First-principles data

crystal & symmetry & case & method & remark & result \\
\hline
Mg$_{14}$NiSn & #38 & neutral Mg vacancy defect (site 1 of 7), 32-atom cell, chemical potentials of the pure elements & TM & doubtful: it includes the strain energy of another functional's geometry & formation energy 1.01 eV \\
Mo$_{2}$Co$_{3}$Si$_{4}$(1 0 0) surface & #44 & 7.7 Å slab & PBEsol+DMFT & - & largest lasting moment of a d shell in the paramagnet 0.257 μB; largest instantaneous moment of a d shell 1.840 μB; mass enhancement of the quasiparticles 1.211 \\
chalcopyrite AgGaS$_{2}$ & #122 & Te at the Ag position, doped with 25% tellurium & DFT (PBEsol) & - & net spin moment of the cell 0.903 μB; largest spin moment on one atom 0.291 μB \\
Ni$_{8}$Te(0 0 1) surface & #139 & 3.6 Å slab & DFT (PBEsol) & - & magnetic moment 0.44 μB/atom \\
Rh$_{4}$CoAl$_{5}$ & #123 & - & r2SCAN meta-GGA & - & density of states within about 0.4 eV of the Fermi level 0.252 states/eV per atom; spin polarisation near the Fermi level 18.45 %; largest spin moment on one atom 0.718 μB \\
Hf$_{2}$MoRu & #123 & - & DFT (PBEsol) & - & formation energy -0.38 eV/atom \\
Al$_{8}$P$_{5}$Bi$_{3}$ & #6 & - & HSE06 hybrid DFT & - & mean distance from Bi to its 4 nearest neighbours 2.671 Å \\
Sn$_{4}$GeSSe$_{9}$ & #8 & 2D sheet, 2 layers thick & optB88-vdW & doubtful & ionization potential 6.02 eV \\